Computed values

Q: What does anisotropic Eliashberg theory in r2SCAN give for Tc$_{2}$MoSi (P4/mmm) (spin-orbit: if heavy)?
A: The T$_{c}$ (anisotropic Eliashberg, r2SCAN, any SOC correction included) is 1.5 K.

Task: estimate the anisotropic Eliashberg theory in r2SCAN result for Mg6B2N (P-6m2) (spin-orbit: if heavy).
Answer: T$_{c}$ (anisotropic Eliashberg, r2SCAN, any SOC correction included) 51.9 K

Q: What does anisotropic Eliashberg theory in r2SCAN give for Mo$_{4}$N$_{2}$H (P$\bar{3}$m1) (spin-orbit: if heavy)?
A: The T$_{c}$ (anisotropic Eliashberg, r2SCAN, any SOC correction included) is 0.4 K.

Task: estimate the anisotropic Eliashberg theory in r2SCAN result for Cu$_{2}$Nb$_{3}$Ti$_{2}$ (I4/mmm) (spin-orbit: if heavy).
Answer: T$_{c}$ (anisotropic Eliashberg, r2SCAN, any SOC correction included) 9.7 K

Task: estimate the anisotropic Eliashberg theory in r2SCAN result for Sc2Tc3Ni (R-3m) (spin-orbit: if heavy).
Answer: T$_{c}$ (anisotropic Eliashberg, r2SCAN, any SOC correction included) 2.6 K

Task: estimate the anisotropic Eliashberg theory in r2SCAN result for ordered Na$_{0.5}$Li$_{0.5}$C$_{6}$ (Immm) (spin-orbit: if heavy).
Answer: T$_{c}$ (anisotropic Eliashberg, r2SCAN, any SOC correction included) 2.0 K

Q: What does anisotropic Eliashberg theory in r2SCAN give for SiB$_{4}$P$_{3}$ (P$\bar{4}$3m) (spin-orbit: if heavy)?
A: The T$_{c}$ (anisotropic Eliashberg, r2SCAN, any SOC correction included) is 5.9 K.

Task: estimate the anisotropic Eliashberg theory in r2SCAN result for Nb$_{5}$ScC$_{6}$ (C2/m) (spin-orbit: if heavy).
Answer: T$_{c}$ (anisotropic Eliashberg, r2SCAN, any SOC correction included) 7.9 K

Q: What does anisotropic Eliashberg theory in r2SCAN give for ZnAg$_{2}$Ba$_{6}$ (Fmmm)?
A: The T$_{c}$ (anisotropic Eliashberg, r2SCAN, any SOC correction included) is 0.1 K.

Task: estimate the anisotropic Eliashberg theory in r2SCAN result for Al$_{7}$Zr$_{11}$ (P$\bar{3}$1m) (spin-orbit: if heavy).
Answer: T$_{c}$ (anisotropic Eliashberg, r2SCAN, any SOC correction included) 3.5 K

Q: What does anisotropic Eliashberg theory in r2SCAN give for Cu$_{3}$MgH (Pm$\bar{3}$m) (spin-orbit: if heavy)?
A: The T$_{c}$ (anisotropic Eliashberg, r2SCAN, any SOC correction included) is 49.7 K.

Q: What does anisotropic Eliashberg theory in r2SCAN give for Ti2Mo2C3 (C2/m) (spin-orbit: if heavy)?
A: The T$_{c}$ (anisotropic Eliashberg, r2SCAN, any SOC correction included) is 0.2 K.